{"formula": "tetragonal NaCu2S2", "sg": "P42/m", "xc": "r²SCAN+rVV10, from the optical spectrum", "Drude plasma energy ħω_p [eV]": 2.20}
{"formula": "L21 Cu2ZrAl", "case": "wavelength: 633, thickness: 10", "xc": "PBE, from the optical spectrum", "Drude plasma energy ħω_p [eV]": 5.24}